Calculated properties

Ni3Ge2 (Pmma), (100) surface, ending in half a plane of NiGe2 over 2 Ni
functional: DFT-r2SCAN
mean in-plane tensile surface stress: 1.4 N/m

CoGd$_2$Ge$_2$ (#12), (2 0 $\bar{1}$) surface plane, Gd termination above GdGe
functional: DFT-r2SCAN
mean in-plane tensile surface stress: 1.0 N/m

manganese gallium nitride (#221), (1 1 0) surface plane, a half layer of Mn termination above MnGaN
functional: DFT-r2SCAN
mean in-plane tensile surface stress: 0.9 N/m

PtNp (#63), (1 1 0) surface plane, Pt termination above Np
functional: DFT-r2SCAN
mean in-plane tensile surface stress: 0.9 N/m

cesium tellurate (#62), (0 0 1) surface plane, Cs termination above 2 O
functional: DFT-r2SCAN
mean in-plane tensile surface stress: 0.1 N/m

NiAs-type aluminum arsenide (#194), (10$\bar{1}$0) surface plane, As termination above 2 Al
functional: DFT-r2SCAN
mean in-plane tensile surface stress: -0.7 N/m

Heusler MnRu$_2$Ge, (1 1 1) surface plane, a half layer of Ge termination above Ru
functional: DFT-r2SCAN
mean in-plane tensile surface stress: 1.2 N/m

Tc2P3 (C2/m), (100) surface, ending in P over P and P
functional: DFT-r2SCAN
mean in-plane tensile surface stress: 1.2 N/m